HSE06 predicts that missing O atom with 2 Cl atoms added, near the boundary of amorphous Al<sub>2</sub>O<sub>3</sub> on amorphous InGaZnO<sub>4</sub> (0.2 Å from interface 1 on the amorphous InGaZnO<sub>4</sub> side) (remark: one site in one model; a lower structure may be missing; not checked against measurements) has an energy required to remove 2 Cl as free atoms, with the charge staying at +2 of 2.02 eV, a total binding energy with respect to 2 isolated Cl atoms (positive = stable), Fermi level at the a-InGaZnO<sub>4</sub> valence band edge of 2.02 eV, a binding energy of 2 Cl relative to free atoms (positive = bound), with the Fermi level at midgap of amorphous InGaZnO<sub>4</sub> of 2.02 eV and a binding energy of 2 Cl relative to free atoms (positive = bound), with the Fermi level at the conduction band minimum of amorphous InGaZnO<sub>4</sub> of 4.20 eV.
r2SCAN gives V_O + 2 Cl near the amorphous SiO<sub>2</sub>/amorphous InGaZnO<sub>4</sub> interface, model 2 (1.2 Å from interface 1 on the amorphous InGaZnO<sub>4</sub> side) (remark: one site in one model; includes a wider rearrangement of the stack; not checked against measurements) an energy required to remove 2 Cl as free atoms, with the charge staying at +1 of 4.57 eV and an energy required to remove 2 Cl as free atoms, with the charge staying at 0 of 6.04 eV.